Simulation summary

According to r2SCAN with spin–orbit coupling, inverse perovskite InNSc3 (r²SCAN geometry) has a resistivity–mean free path product, constant-λ approximation of 19.9 ×10⁻¹⁶ Ω m².
According to r2SCAN meta-GGA, AuLaSb [P6_3/mmc] (r²SCAN geometry) (remark: without dispersion, so weakly bound layers or chains may lie too far apart; its Fermi surface is small, so slight doping could change this greatly) has a resistivity–mean free path product for transport along a, constant-λ approximation of 299 ×10⁻¹⁶ Ω m², a c-axis ρ₀λ figure of merit in the constant-mean-free-path approximation of 563 ×10⁻¹⁶ Ω m² and a ρλ (constant λ, from direction-averaged σ) of 355 ×10⁻¹⁶ Ω m².
According to GGA-PBEsol, AlNi2Ta [Fm-3m] (remark: not checked against measurements; the lattice has imaginary phonons at 295 K in one or more functionals) has a resistivity–mean free path product, constant-λ approximation of 12.0 ×10⁻¹⁶ Ω m².
According to HSE06 hybrid DFT, Os3Sn7 [Im-3m] (r²SCAN geometry) has a resistivity–mean free path product, constant-λ approximation of 23.8 ×10⁻¹⁶ Ω m².
According to GGA-PBEsol, B2 RhTi [Pm-3m] (remark: not checked against measurements; the phonons aren't converged; the lattice has imaginary phonons at 295 K in one or more functionals) has a resistivity–mean free path product, constant-λ approximation of 5.25 ×10⁻¹⁶ Ω m².
At the LAK level, ScCu2Si2 [I4/mmm] (r2SCAN structure) shows a resistivity–mean free path product for transport along a, constant-λ approximation of 18.4 ×10⁻¹⁶ Ω m², a c-axis ρ₀λ figure of merit in the constant-mean-free-path approximation of 18.6 ×10⁻¹⁶ Ω m² and a ρλ (constant λ, from direction-averaged σ) of 18.5 ×10⁻¹⁶ Ω m².
At the RPBE level, CsCl-type AlRh (remark: not checked against measurements) shows a resistivity–mean free path product, constant-λ approximation of 17.1 ×10⁻¹⁶ Ω m².
At the LAK level, L12 Cu3Pd [Pm-3m] (remark: not checked against measurements) shows a resistivity–mean free path product, constant-λ approximation of 8.09 ×10⁻¹⁶ Ω m².
At the HSE06 hybrid DFT level, Ir3Mo [P6_3/mmc] (r²SCAN geometry) shows a resistivity–mean free path product for transport along a, constant-λ approximation of 10.0 ×10⁻¹⁶ Ω m², a c-axis ρ₀λ figure of merit in the constant-mean-free-path approximation of 8.76 ×10⁻¹⁶ Ω m² and a ρλ (constant λ, from direction-averaged σ) of 9.57 ×10⁻¹⁶ Ω m².
At the r2SCAN with spin–orbit coupling level, nickeline (NiAs) [P63/mmc] (remark: not checked against measurements; the lattice has imaginary phonons at 295 K in one or more functionals) shows a resistivity–mean free path product for transport along a, constant-λ approximation of 8.91 ×10⁻¹⁶ Ω m², a c-axis ρ₀λ figure of merit in the constant-mean-free-path approximation of 7.88 ×10⁻¹⁶ Ω m² and a product of bulk resistivity and electron mean free path, averaged over current directions, with constant mean free path of 8.54 ×10⁻¹⁶ Ω m².
At the HSE06 hybrid DFT level, BLuNi4 [P6/mmm] (r²SCAN geometry) shows a resistivity–mean free path product for transport along a, constant-λ approximation of 25.5 ×10⁻¹⁶ Ω m², a c-axis ρ₀λ figure of merit in the constant-mean-free-path approximation of 9.38 ×10⁻¹⁶ Ω m² and a ρλ (constant λ, from direction-averaged σ) of 16.2 ×10⁻¹⁶ Ω m².
According to RPBE, Li5N3Ni3 [P-62m] (remark: not checked against measurements) has a resistivity–mean free path product for transport along a, constant-λ approximation of 219 ×10⁻¹⁶ Ω m², a c-axis ρ₀λ figure of merit in the constant-mean-free-path approximation of 4.19 ×10⁻¹⁶ Ω m² and a product of bulk resistivity and electron mean free path, averaged over current directions, with constant mean free path of 12.1 ×10⁻¹⁶ Ω m².
According to r2SCAN with spin–orbit coupling, Ga4LiY [P-6m2] (r²SCAN geometry) has a resistivity–mean free path product for transport along a, constant-λ approximation of 86.7 ×10⁻¹⁶ Ω m², a c-axis ρ₀λ figure of merit in the constant-mean-free-path approximation of 113 ×10⁻¹⁶ Ω m² and a ρλ (constant λ, from direction-averaged σ) of 94.1 ×10⁻¹⁶ Ω m².
At the HSE06 hybrid DFT level, PtSn4-type IrSn4 (after r2SCAN structural relaxation, unit cell with c < a < b) shows a resistivity–mean free path product for transport along a, constant-λ approximation of 17.8 ×10⁻¹⁶ Ω m², a (ρ₀λ)_b, constant mean free path of 24.8 ×10⁻¹⁶ Ω m², a c-axis ρ₀λ figure of merit in the constant-mean-free-path approximation of 18.5 ×10⁻¹⁶ Ω m² and a ρλ (constant λ, from direction-averaged σ) of 19.9 ×10⁻¹⁶ Ω m².
According to r2SCAN meta-GGA, beta-LiSn (r²SCAN geometry) has a resistivity–mean free path product for transport along a, constant-λ approximation of 19.9 ×10⁻¹⁶ Ω m², a c-axis ρ₀λ figure of merit in the constant-mean-free-path approximation of 19.6 ×10⁻¹⁶ Ω m² and a ρλ (constant λ, from direction-averaged σ) of 19.8 ×10⁻¹⁶ Ω m².
According to GGA-PBEsol, LuZn3 [Pnma] (after r2SCAN structural relaxation, unit cell with b < a < c) has a resistivity–mean free path product for transport along a, constant-λ approximation of 15.5 ×10⁻¹⁶ Ω m², a (ρ₀λ)_b, constant mean free path of 12.8 ×10⁻¹⁶ Ω m², a c-axis ρ₀λ figure of merit in the constant-mean-free-path approximation of 23.5 ×10⁻¹⁶ Ω m² and a ρλ (constant λ, from direction-averaged σ) of 16.2 ×10⁻¹⁶ Ω m².
At the r2SCAN meta-GGA level, Cu2LaSi2 [I4/mmm] (r²SCAN geometry) shows a resistivity–mean free path product for transport along a, constant-λ approximation of 16.4 ×10⁻¹⁶ Ω m², a c-axis ρ₀λ figure of merit in the constant-mean-free-path approximation of 13.5 ×10⁻¹⁶ Ω m² and a ρλ (constant λ, from direction-averaged σ) of 15.3 ×10⁻¹⁶ Ω m².
According to HSE06 hybrid DFT, ClHSc [R-3m] (r²SCAN geometry) (remark: without dispersion, so weakly bound layers or chains may lie too far apart) has a resistivity–mean free path product for transport along a, constant-λ approximation of 63.1 ×10⁻¹⁶ Ω m², a c-axis ρ₀λ figure of merit in the constant-mean-free-path approximation of 5350 ×10⁻¹⁶ Ω m² and a ρλ (constant λ, from direction-averaged σ) of 94.1 ×10⁻¹⁶ Ω m².
At the r2SCAN with spin–orbit coupling level, SeTa2 [P4/nmm] (r²SCAN geometry) (remark: without dispersion, so weakly bound layers or chains may lie too far apart) shows a resistivity–mean free path product for transport along a, constant-λ approximation of 21.9 ×10⁻¹⁶ Ω m², a c-axis ρ₀λ figure of merit in the constant-mean-free-path approximation of 52.1 ×10⁻¹⁶ Ω m² and a ρλ (constant λ, from direction-averaged σ) of 27.1 ×10⁻¹⁶ Ω m².
At the LAK level, CuS2 [Pnnm] (after r2SCAN structural relaxation, unit cell with c < a < b) shows a resistivity–mean free path product for transport along a, constant-λ approximation of 9.58 ×10⁻¹⁶ Ω m², a (ρ₀λ)_b, constant mean free path of 15.0 ×10⁻¹⁶ Ω m², a c-axis ρ₀λ figure of merit in the constant-mean-free-path approximation of 13.6 ×10⁻¹⁶ Ω m² and a ρλ (constant λ, from direction-averaged σ) of 12.3 ×10⁻¹⁶ Ω m².
According to r2SCAN meta-GGA, Al2NiSc [Cmcm] (r²SCAN geometry, a < c < b setting) has a resistivity–mean free path product for transport along a, constant-λ approximation of 11.7 ×10⁻¹⁶ Ω m², a (ρ₀λ)_b, constant mean free path of 16.3 ×10⁻¹⁶ Ω m², a c-axis ρ₀λ figure of merit in the constant-mean-free-path approximation of 24.2 ×10⁻¹⁶ Ω m² and a ρλ (constant λ, from direction-averaged σ) of 15.9 ×10⁻¹⁶ Ω m².
According to r2SCAN with spin–orbit coupling, CaBe2Ge2-type As2Pt2Sr (r²SCAN geometry) has a resistivity–mean free path product for transport along a, constant-λ approximation of 13.3 ×10⁻¹⁶ Ω m², a c-axis ρ₀λ figure of merit in the constant-mean-free-path approximation of 51.5 ×10⁻¹⁶ Ω m² and a ρλ (constant λ, from direction-averaged σ) of 17.6 ×10⁻¹⁶ Ω m².
At the HSE06 hybrid DFT level, SnTa3S6 [P63/mcm] (r2SCAN structure) shows a resistivity–mean free path product for transport along a, constant-λ approximation of 26.0 ×10⁻¹⁶ Ω m², a c-axis ρ₀λ figure of merit in the constant-mean-free-path approximation of 517 ×10⁻¹⁶ Ω m² and a ρλ (constant λ, from direction-averaged σ) of 38.0 ×10⁻¹⁶ Ω m².
According to HSE06 hybrid DFT, HfNi2Si2 [I4/mmm] (r²SCAN geometry) has a resistivity–mean free path product for transport along a, constant-λ approximation of 12.0 ×10⁻¹⁶ Ω m², a c-axis ρ₀λ figure of merit in the constant-mean-free-path approximation of 7.18 ×10⁻¹⁶ Ω m² and a ρλ (constant λ, from direction-averaged σ) of 9.82 ×10⁻¹⁶ Ω m².